Simulation summary

Compound & Symmetry & Theory & Result \\
\hline
SrInBi & P3m1 & r2SCAN+rVV10 & electron density-of-states effective mass 1.0 mₑ; effective conduction band density of states (300 K) 2.6e+19 per cm³; E$_{CB2}$ − E$_{CB1}$ 0.77 eV; effective mass (holes) 0.20 mₑ; m$_h$* (DOS) 1.2 mₑ; VB effective density of states at room temperature 3.3e+19 per cm³ \\
LuCsP$_2$S$_6$ & P$\bar{1}$, #2 & r2SCAN+rVV10 & electron density-of-states effective mass 2.2 mₑ; effective conduction band density of states (300 K) 8.4e+19 per cm³; E$_{CB2}$ − E$_{CB1}$ 0.38 eV; effective mass (holes) 2.6 mₑ; m$_h$* (DOS) 2.3 mₑ; VB effective density of states at room temperature 8.9e+19 per cm³ \\
promethium copper sulfide (PmCu$_3$S$_3$) & R$\bar{3}$, #148 & r²SCAN & electron density-of-states effective mass 1.8 mₑ; effective conduction band density of states (300 K) 6e+19 per cm³; E$_{CB2}$ − E$_{CB1}$ 0.30 eV; effective mass (holes) 0.64 mₑ; m$_h$* (DOS) 1.2 mₑ; VB effective density of states at room temperature 3.2e+19 per cm³ \\
RuTlTeO$_6$ & P312, #149 & r²SCAN & electron density-of-states effective mass 6.7 mₑ; effective conduction band density of states (300 K) 4.3e+20 per cm³; E(next same-spin CB) − E(lowest CB) 0.41 eV; effective mass (holes) 2.0 mₑ; m$_h$* (DOS) 3.4 mₑ; VB effective density of states at room temperature 1.6e+20 per cm³ \\
zircon-type terbium(III) arsenate & - & r²SCAN & electron density-of-states effective mass 0.46 mₑ; effective conduction band density of states (300 K) 7.9e+18 per cm³; E$_{CB2}$ − E$_{CB1}$ 1.90 eV; effective mass (holes) 3.1 mₑ; m$_h$* (DOS) 6.0 mₑ; VB effective density of states at room temperature 3.6e+20 per cm³ \\
LaSrAsS & R3m, #160 & r2SCAN+rVV10 & electron density-of-states effective mass 0.96 mₑ; effective conduction band density of states (300 K) 2.4e+19 per cm³; E$_{CB2}$ − E$_{CB1}$ 1.89 eV; effective mass (holes) 0.89 mₑ; m$_h$* (DOS) 1.4 mₑ; VB effective density of states at room temperature 4.3e+19 per cm³ \\
CrTlP$_2$O$_7$ & P2$_1$/c, #14 & r2SCAN+U & electron density-of-states effective mass 7.2 mₑ; effective conduction band density of states (300 K) 4.8e+20 per cm³; E(next same-spin CB) − E(lowest CB) 0.00 eV; effective mass (holes) 19 mₑ; m$_h$* (DOS) 15 mₑ; VB effective density of states at room temperature 1.5e+21 per cm³ \\
CsEr6CI12 & R-3 & r2SCAN+rVV10 & electron density-of-states effective mass 4.1 mₑ; effective conduction band density of states (300 K) 2.1e+20 per cm³; E(next same-spin CB) − E(lowest CB) 0.00 eV; effective mass (holes) 7.8 mₑ; m$_h$* (DOS) 11 mₑ; VB effective density of states at room temperature 8.6e+20 per cm³ \\
cesium calcium indium bromide (Cs$_4$Ca$_3$InBr$_{12}$) & Im$\bar{3}$m, #229 & r2SCAN+rVV10 & electron density-of-states effective mass 2.4 mₑ; effective conduction band density of states (300 K) 9.2e+19 per cm³; E(next same-spin CB) − E(lowest CB) 2.55 eV; effective mass (holes) 2.2 mₑ; m$_h$* (DOS) 3.7 mₑ; VB effective density of states at room temperature 1.8e+20 per cm³ \\
cesium copper arsenide (Cs$_3$Cu$_3$As$_2$) & R$\bar{3}$m, #166 & r2SCAN+rVV10 & electron density-of-states effective mass 1.2 mₑ; effective conduction band density of states (300 K) 3.3e+19 per cm³; E$_{CB2}$ − E$_{CB1}$ 0.00 eV; effective mass (holes) 1.3 mₑ; m$_h$* (DOS) 3.2 mₑ; VB effective density of states at room temperature 1.5e+20 per cm³ \\
Rb$_3$Se$_2$S & P$\bar{6}$2m, #189 & r2SCAN+rVV10 & electron density-of-states effective mass 0.81 mₑ; effective conduction band density of states (300 K) 1.8e+19 per cm³; E$_{CB2}$ − E$_{CB1}$ 0.24 eV; effective mass (holes) 2.8 mₑ; m$_h$* (DOS) 5.2 mₑ; VB effective density of states at room temperature 3e+20 per cm³ \\
rubidium potassium cadmium antimonide (Rb$_2$K$_2$CdSb$_2$) & R$\bar{3}$m, #166 & r2SCAN+rVV10 & electron density-of-states effective mass 0.26 mₑ; effective conduction band density of states (300 K) 3.3e+18 per cm³; E$_{CB2}$ − E$_{CB1}$ 1.56 eV; effective mass (holes) 3.0 mₑ; m$_h$* (DOS) 8.5 mₑ; VB effective density of states at room temperature 6.3e+20 per cm³ \\
thallium plutonium vanadium oxide (TlPuV$_2$O$_8$) & C2/m, #12 & r²SCAN & electron density-of-states effective mass 22 mₑ; effective conduction band density of states (300 K) 2.7e+21 per cm³; E(next same-spin CB) − E(lowest CB) 0.06 eV; absolute energy difference between the majority- and minority-spin conduction band edges 0.41 eV; effective mass (holes) 3.4 mₑ; m$_h$* (DOS) 4.0 mₑ \\
Al$_5$C$_3$N & P6$_3$mc, #186 & r²SCAN & electron density-of-states effective mass 0.89 mₑ; effective conduction band density of states (300 K) 2.1e+19 per cm³; E$_{CB2}$ − E$_{CB1}$ 0.00 eV; effective mass (holes) 2.1 mₑ; m$_h$* (DOS) 5.0 mₑ; VB effective density of states at room temperature 2.8e+20 per cm³ \\
ordered Hg$_{0.75}$Zn$_{0.25}$S & P$\bar{4}$3m, #215 & r2SCAN+rVV10 & electron density-of-states effective mass 0.057 mₑ; effective conduction band density of states (300 K) 3.4e+17 per cm³; E$_{CB2}$ − E$_{CB1}$ 2.72 eV; effective mass (holes) 0.86 mₑ; m$_h$* (DOS) 2.5 mₑ; VB effective density of states at room temperature 9.6e+19 per cm³ \\
antifluorite K2ReBr6 & Fm-3m & r2SCAN+rVV10 & electron density-of-states effective mass 2.3 mₑ; effective conduction band density of states (300 K) 8.8e+19 per cm³; E(next same-spin CB) − E(lowest CB) 0.19 eV; effective mass (holes) 1.7 mₑ; m$_h$* (DOS) 2.8 mₑ; VB effective density of states at room temperature 1.2e+20 per cm³ \\